crystal	space group	case	theory	remark	result
pristine Mo(110)	-	surface Mo atom (bonded to H and 10 Mo, and to Si of the adsorbate; level with the adsorbate-free surface's top heavy atom; one of 2 alike) beside intact adsorbed SiH2Cl2, surface concentration Γ = 0.89 nm⁻²	r2SCAN on r2SCAN+rVV10 geometries	at best metastable, as a reacted form is lower	Q_Bader of Mo (ground state) 0.13 e; net Bader charge of the core-ionized molybdenum atom, core-hole charge included -0.35 e
2H-moly disulfide	P6_3/mmc	sulfur divacancy (V_S–V_S), 2H phase, at the experimental lattice parameters, q = 0	r²SCAN	the vacancy's electrons may be shared out unevenly	Bader charge of one Mo atom 1.6 Å from the defect center 0.89 e; mean Bader charge per atom for 2 Mo atoms lying 1.7 Å from the defect center 0.90 e; mean Bader charge per atom for 12 S atoms lying 3.4 Å from the defect center -0.62 e; Bader charge of one S atom 5.0 Å from the defect center -0.62 e